Simulation summary

Ca3Ga2P4 (#15)
functional: r²SCAN+rVV10
lattice thermal conductivity along a at 300 K by the Boltzmann equation in r2SCAN: 2.68 W/(m K)
lattice thermal conductivity along b at 300 K by the Boltzmann equation in r2SCAN: 2.67 W/(m K)
lattice thermal conductivity along c at 300 K by the Boltzmann equation in r2SCAN: 2.25 W/(m K)
free path beyond which half of the heat is carried at 300 K by the Boltzmann equation in r2SCAN: 37.8 nm
mean lattice thermal conductivity with one isotope of each element at 300 K by the Boltzmann equation in r2SCAN: 2.54 W/(m K)
share of the heat-carrying phonons' scattering that is by four-phonon collisions at 300 K by the Boltzmann equation in r2SCAN: 11.0 %

AgGaGeS4 (P1)
functional: DFT (r2SCAN)
lattice thermal conductivity along a at 300 K by the Boltzmann equation in r2SCAN: 0.44 W/(m K)
lattice thermal conductivity along b at 300 K by the Boltzmann equation in r2SCAN: 0.29 W/(m K)
lattice thermal conductivity along c at 300 K by the Boltzmann equation in r2SCAN: 0.39 W/(m K)
free path beyond which half of the heat is carried at 300 K by the Boltzmann equation in r2SCAN: 1.8 nm
mean lattice thermal conductivity with one isotope of each element at 300 K by the Boltzmann equation in r2SCAN: 0.38 W/(m K)
share of the heat-carrying phonons' scattering that is by four-phonon collisions at 300 K by the Boltzmann equation in r2SCAN: 21.0 %
measured: AgGaGeS4 (Fdd2): thermal conductivity = 0.399 W/(m K) (single crystal, 298 K)

SrZn2As2 (#164)
functional: DFT (r2SCAN)
lattice thermal conductivity along a at 300 K by the Boltzmann equation in r2SCAN: 5.87 W/(m K)
lattice thermal conductivity along b at 300 K by the Boltzmann equation in r2SCAN: 5.87 W/(m K)
lattice thermal conductivity along c at 300 K by the Boltzmann equation in r2SCAN: 3.29 W/(m K)
free path beyond which half of the heat is carried at 300 K by the Boltzmann equation in r2SCAN: 46.4 nm
mean lattice thermal conductivity with one isotope of each element at 300 K by the Boltzmann equation in r2SCAN: 5.05 W/(m K)
share of the heat-carrying phonons' scattering that is by four-phonon collisions at 300 K by the Boltzmann equation in r2SCAN: 7.6 %

PdSeS (#19)
functional: r²SCAN+rVV10
lattice thermal conductivity along a at 300 K by the Boltzmann equation in r2SCAN: 16.67 W/(m K)
lattice thermal conductivity along b at 300 K by the Boltzmann equation in r2SCAN: 19.90 W/(m K)
lattice thermal conductivity along c at 300 K by the Boltzmann equation in r2SCAN: 2.16 W/(m K)
free path beyond which half of the heat is carried at 300 K by the Boltzmann equation in r2SCAN: 78.6 nm
mean lattice thermal conductivity with one isotope of each element at 300 K by the Boltzmann equation in r2SCAN: 13.42 W/(m K)
share of the heat-carrying phonons' scattering that is by four-phonon collisions at 300 K by the Boltzmann equation in r2SCAN: 10.0 %